DFT results

elementary step IrF6* + * → IrF5* + F* on Ir(100) by rev-vdW-DF2 (remark: this method missed its lab check) -> activation barrier from the adsorbed reactant 0.07 eV, energy of the transition state relative to the gas-phase reactant -2.32 eV
the reaction Ti(CH3)(Cp)* → Ti(CH3)* + (Cp)* on Si/Ti-terminated C54-TiSi2(131) (axes a < b < c) by optB88-vdW//rev-vdW-DF2 (remark: the same calculation in rev-vdW-DF2 missed its lab check; the saddle has no imaginary mode on a rigid slab; the surface itself rearranges; the barrier may be too low, as DFT didn't follow the whole path; a much lower path may exist; DFT didn't follow the whole path) -> activation barrier from the adsorbed reactant 1.74 eV
reaction Ti(N(CH3)2)3(Cp)* → Ti(CH3NCH2)(N(CH3)2)2(Cp)* + H* on N/Ti-terminated TiN(100) by RPBE//rev-vdW-DF2 (remark: the barrier may be too low, as DFT didn't follow the whole path; the reactant is unbound in this method, so this means little) -> activation barrier from the adsorbed reactant 1.03 eV
the reaction MoOBr3* → MoBr3* + O* on Si-terminated Mo5Si3(110) by optB88-vdW//rev-vdW-DF2 (remark: the same calculation in rev-vdW-DF2 missed its lab check) -> activation barrier from the adsorbed reactant 0.25 eV
reaction Rh(Cp)* → Rh(cyclo[CCHCHCHCH])* + H* on Si-terminated MnP-type RhSi(011) (axes b < a < c) precovered with 15.2 Si per nm², 1.58 nm² cell by optB88-vdW//rev-vdW-DF2 (remark: the same calculation in rev-vdW-DF2 missed its lab check on clean surfaces' barriers; the surface itself rearranges) -> activation barrier from the adsorbed reactant 1.42 eV
reaction Ru(dmpd)2* → Ru(CH3C(CH)CHC(CH2)CH3)(dmpd)* + H* on Ru(10-15) precovered with 1.2 dmpd per nm², 1.69 nm² cell, dmpd: 2,4-dimethylpentadienyl by r2SCAN+rVV10//rev-vdW-DF2 (remark: the same calculation in rev-vdW-DF2 missed its lab check on clean surfaces' barriers; an adsorbed state may be short-lived) -> activation barrier from the adsorbed reactant 0.24 eV
SiH2Cl2* → SiHCl2* + H* on O-precovered, Si-terminated tetragonal WSi2(112) (12.9 O/nm²), 1.24 nm² cell by rev-vdW-DF2 (remark: this method missed its lab check on clean surfaces' barriers; the surface itself rearranges; the barrier may be too high, as the path starts above the reactants' lowest state; the layer rearranges into a higher form than its reference, and a lower one may exist; may include a further rebuilding of the surface) -> activation barrier from the adsorbed reactant 1.99 eV, reverse activation barrier from the separately adsorbed products 2.29 eV
elementary step CH2C(O)CHCC* → CHC(O)CHCC* + H* at the Al/Ru-terminated (110) surface of RuAl by optB88-vdW//rev-vdW-DF2 (remark: the same calculation in rev-vdW-DF2 missed its lab check) -> activation barrier from the adsorbed reactant 0.87 eV
elementary step Zn(C2H5)(dmap)* → Zn(C2H5)* + dmap* over the Ni(111) slab, dmap: 1-dimethylamino-2-propoxide by RPBE//rev-vdW-DF2 -> activation barrier from the adsorbed reactant 0.07 eV, energy of the transition state relative to the gas-phase reactant -0.24 eV
the reaction Co(CH3C(CH2)CH3)(tmeda)Cl* → Co(tmeda)Cl* + CH3C(CH2)CH3* on Al/Co-terminated CoAl(110), tmeda: tetramethylethylenediamine by RPBE//rev-vdW-DF2 (remark: a bond is so stretched that an adsorbate may be little more than its pieces) -> activation barrier from the adsorbed reactant 0.26 eV
reaction SiH4* → SiH3* + H* on Si-terminated CoSi2(111) precovered with 4.0 (Cp) per nm², 1.49 nm² cell by r2SCAN+rVV10//rev-vdW-DF2 (remark: the same calculation in rev-vdW-DF2 missed its lab check on clean surfaces' barriers; the layer has a lower arrangement that the search missed; the barrier may be too high, as the path starts above the reactants' lowest state; the saddle has no imaginary mode on a rigid slab; the layer rearranges into a higher form than its reference, and a lower one may exist; DFT didn't follow the whole path) -> activation barrier from the adsorbed reactant 0.61 eV, energy of the transition state relative to the gas-phase reactant 0.34 eV
splitting of AlH2(CH2CHCH2)* into AlH2* and CH2CHCH2* on the NiAl(100) surface with aluminum as the outermost layer by rev-vdW-DF2 (remark: this method missed its lab check; the saddle has no imaginary mode on a rigid slab; the barrier may be too low, as DFT didn't follow the whole path) -> activation barrier from the adsorbed reactant 0.24 eV, energy of the transition state relative to the gas-phase reactant -3.04 eV
surface reaction CH2C(CH)CH2_ads → CH2CCH_ads + CH2_ads at the Hf/N-terminated (100) surface of HfN by optB88-vdW//rev-vdW-DF2 (remark: the same calculation in rev-vdW-DF2 missed its lab check) -> activation barrier from the adsorbed reactant 1.65 eV
the reaction SiCl4* → SiCl3* + Cl* on Ni/Si-terminated NiSi(111) precovered with 1.9 Me-amd per nm², 1.54 nm² cell, Me-amd: N,N'-dimethylacetamidinate by r2SCAN+rVV10//rev-vdW-DF2 (remark: the same calculation in rev-vdW-DF2 missed its lab check on clean surfaces' barriers; the search may have missed a lower arrangement of the layer; the saddle is mainly another motion than the bond's breaking) -> activation barrier from the adsorbed reactant 0.77 eV, energy of the transition state relative to the gas-phase reactant 0.21 eV
the reaction Zr(MeCp)(CH3)* → Zr(MeCp)* + CH3* on Al-terminated D023-ZrAl3(110) by optB88-vdW//rev-vdW-DF2 (remark: the same calculation in rev-vdW-DF2 missed its lab check) -> activation barrier from the adsorbed reactant 0.49 eV
the reaction SiH3CH3* → CH3* + SiH3* on Si-terminated tetragonal MoSi2(112) precovered with 12.1 O per nm², 1.24 nm² cell by rev-vdW-DF2 (remark: this method missed its lab check on clean surfaces' barriers; the surface itself rearranges; the layer has a lower arrangement that the search missed; may include a further rebuilding of the surface; only an estimate, as no saddle converged) -> activation barrier from the adsorbed reactant 1.32 eV
the reaction Cu(dmap)2* → Cu(CH3N(CH3)CH2C(CH3)O)(dmap)* + H* on Al-terminated θ-CuAl2(001) precovered with 2.7 CH3CH(CH2)CH3 per nm², 1.83 nm² cell, dmap: 1-dimethylamino-2-propoxide by r2SCAN+rVV10//rev-vdW-DF2 (remark: the same calculation in rev-vdW-DF2 missed its lab check on clean surfaces' barriers; the surface itself rearranges; the layer rearranges into a higher form than its reference, and a lower one may exist; the search may have missed a lower arrangement of the layer) -> activation barrier from the adsorbed reactant 1.67 eV
the reaction Mo(CH2CHCH2)Cp(CO)2* → Mo(CH2CHCH)Cp(CO)2* + H* on Mo(110) precovered with 4.6 NH per nm², 1.75 nm² cell by optB88-vdW//rev-vdW-DF2 (remark: the same calculation in rev-vdW-DF2 missed its lab check on clean surfaces' barriers; the barrier may be too high, as the path starts above the reactants' lowest state) -> activation barrier from the adsorbed reactant 1.19 eV, energy of the transition state relative to the gas-phase reactant -3.27 eV, energy of the transition state less that on the clean surface, both relative to the gas 0.83 eV
reaction Rh(EtCp)(chd)* → Rh(EtCp)* + chd* on Rh(100), chd: 1,3-cyclohexadiene by r2SCAN+rVV10//rev-vdW-DF2 (remark: the same calculation in rev-vdW-DF2 missed its lab check; the path may rise further; only an estimate, as no saddle converged) -> activation barrier from the adsorbed reactant 0.20 eV, energy of the transition state relative to the gas-phase reactant -2.13 eV
elementary step SiH(CH3)3* + * → Si(CH3)3* + H* on Pt(111) by RPBE//rev-vdW-DF2 (remark: the path may rise further; it probably has a faster way to split; only an estimate, as no saddle converged; the reactant is unbound in this method, so this means little) -> activation barrier from the adsorbed reactant 0.69 eV
the reaction SiH2Br2* → SiHBr2* + H* on W(110) by rev-vdW-DF2 (remark: this method missed its lab check; it probably has a faster way to split; the saddle is mainly another motion than the bond's breaking; further bonds break past the saddle) -> activation barrier from the adsorbed reactant 0.13 eV, energy of the transition state relative to the gas-phase reactant -2.75 eV
CH3CH2CH2CH3* → CH3CH2CH2CH2* + H* on Al/Cu-terminated η2-CuAl(001) (axes b < c < a) by rev-vdW-DF2 (remark: this method missed its lab check) -> activation barrier from the adsorbed reactant 1.42 eV, energy of the transition state relative to the gas-phase reactant 1.02 eV
SiH3N(CH3)2* dissociation to SiH2N(CH3)2* + H* on the (111) face of Si-terminated NiSi2 carrying 5.2 CH2CHCH2 per nm², 1.15 nm² cell by RPBE//rev-vdW-DF2 (remark: the surface itself rearranges; the layer has a lower arrangement that the search missed; the search may have missed a lower arrangement of the layer; the barrier may be too low, as DFT didn't follow the whole path; the reactant is unbound in this method, so this means little) -> activation barrier from the adsorbed reactant 2.48 eV
reaction H2* → 2 H* on Ni-terminated δ-Ni2Si(100) (axes b < a < c) precovered with 5.7 Cl per nm², 1.05 nm² cell by r2SCAN+rVV10//rev-vdW-DF2 (remark: the same calculation in rev-vdW-DF2 missed its lab check on clean surfaces' barriers; the barrier may be too high, as the path starts above the reactants' lowest state) -> activation barrier from the adsorbed reactant 0.44 eV, reverse activation barrier from the separately adsorbed products 0.48 eV, energy of the transition state relative to the gas-phase reactant -0.30 eV, energy of the transition state less that on the clean surface, both relative to the gas 0.01 eV
decomposition of surface-bound SiH3Cl to surface-bound SiH2Cl and H on Si-terminated PtSi(011) (b < a < c) bearing an Pt precoverage of 17.7 per nm², 1.58 nm² cell by r2SCAN+rVV10//rev-vdW-DF2 (remark: the same calculation in rev-vdW-DF2 missed its lab check on clean surfaces' barriers; an adsorbed state may be short-lived; it may split as it lands; the path may rise further; only an estimate, as no saddle converged; further bonds break past the saddle; the top lies below the separated reactants or products) -> activation barrier from the adsorbed reactant -0.10 eV
the reaction SiH2Cl2* → SiHCl2* + H* on Si-terminated TaSi2(10-12) precovered with 6.5 I per nm², 1.53 nm² cell by r2SCAN+rVV10//rev-vdW-DF2 (remark: the same calculation in rev-vdW-DF2 missed its lab check on clean surfaces' barriers; the surface itself rearranges; an adsorbed state may be short-lived; it may split as it lands; the barrier may be too high, as the path starts above the reactants' lowest state; the layer rearranges into a higher form than its reference, and a lower one may exist; the search may have missed a lower arrangement of the layer) -> activation barrier from the adsorbed reactant 2.98 eV
decomposition of SiH2I2* to SiHI2* + H* over silicon-terminated Mo3Si(110) with preadsorbed chlorine (8.9 atoms/nm²), 1.35 nm² cell by r2SCAN+rVV10//rev-vdW-DF2 (remark: the same calculation in rev-vdW-DF2 missed its lab check on clean surfaces' barriers; it may split as it lands; the barrier may be too high, as the path starts above the reactants' lowest state; the surface itself rearranges; the layer rearranges into a higher form than its reference, and a lower one may exist) -> activation barrier from the adsorbed reactant 2.68 eV
the reaction Al(C2H5)3* → Al(C2H5)2* + C2H5* on Al/Sc-terminated Al3Sc(111) precovered with 6.9 Cl per nm², 1.16 nm² cell by r2SCAN+rVV10//rev-vdW-DF2 (remark: the same calculation in rev-vdW-DF2 missed its lab check on clean surfaces' barriers; the layer rearranges into a higher form than its reference, and a lower one may exist) -> activation barrier from the adsorbed reactant 0.24 eV